DFT results

We ran r2SCAN+rVV10 on NaTlPb2Cl6 (R3) and found that its average Na Bader charge is 0.89 e, its average Tl Bader charge is 0.75 e, its average Pb Bader charge is 1.34 e and its average Cl Bader charge is -0.72 e.
When YNi6As4 (P-6m2) is calculated with r²SCAN, the average Y Bader charge is 1.70 e, the average Ni Bader charge is 0.06 e and the average As Bader charge is -0.52 e.
When C16H16Br2O4S2 (C2/c) is calculated with r2SCAN+rVV10, the average C Bader charge is 0.18 e, the average H Bader charge is 0.05 e, the average O Bader charge is -1.09 e, the average S Bader charge is 0.32 e and the average Br Bader charge is 0.00 e.
We ran r²SCAN on ScFe4Sn (F-43m) and found that its average Sc Bader charge is 1.49 e, its average Fe Bader charge is -0.29 e and its average Sn Bader charge is -0.35 e.
When SrMnRuGe2 (I-4m2) is calculated with r²SCAN, the average Sr Bader charge is 1.38 e, the average Mn Bader charge is 0.55 e, the average Ru Bader charge is -0.61 e and the average Ge Bader charge is -0.66 e.
We ran r²SCAN on Ti2NiIrCu2Ga2 (P-4m2) and found that its average Ti Bader charge is 1.43 e, its average Ni Bader charge is -0.86 e, its average Ir Bader charge is -1.63 e, its average Cu Bader charge is -0.31 e and its average Ga Bader charge is 0.13 e.
We ran r²SCAN on CsRbAu2Hg2 (P-3m1) and found that its average Cs Bader charge is 0.74 e, its average Rb Bader charge is 0.76 e, its average Au Bader charge is -0.62 e and its average Hg Bader charge is -0.13 e.
When EuGdSe2 (R-3m) is calculated with r2SCAN+rVV10, the average Eu Bader charge is 1.35 e, the average Gd Bader charge is 1.65 e and the average Se Bader charge is -1.50 e.
When LaNiIn (C2/m) is calculated with r²SCAN, the average La Bader charge is 1.28 e, the average Ni Bader charge is -0.81 e and the average In Bader charge is -0.47 e.
We ran r²SCAN on La2Pd3P4 (P-4m2) and found that its average La Bader charge is 1.65 e, its average Pd Bader charge is -0.29 e and its average P Bader charge is -0.60 e.
When AmP (Fm-3m) is calculated with r²SCAN, the average Am Bader charge is 1.50 e and the average P Bader charge is -1.50 e.
We ran r2SCAN+rVV10 on C4H6O4 (P21/c) and found that its average C Bader charge is 0.83 e, its average H Bader charge is 0.27 e and its average O Bader charge is -1.24 e.